{"compound": "Ir1 La1 Ni1", "space_group": "Imma, #74", "method": "r2SCAN meta-GGA", "calculated energy gap [eV]": 0.00}
{"compound": "Co4 Rh1", "space_group": "I4/m, #87", "system": "under biaxial strain of +1% in the (001) plane", "method": "PBEsol+SOC", "calculated energy gap [eV]": 0.00}
{"compound": "Ag8 Ba2 Hg1 Zn1", "space_group": "P-6m2, #187", "method": "DFT-LDA", "calculated energy gap [eV]": 0.00}
{"compound": "La2Mn2O3Te2", "space_group": "I4/mmm", "method": "PBEsol+SOC", "calculated energy gap [eV]": 0.32}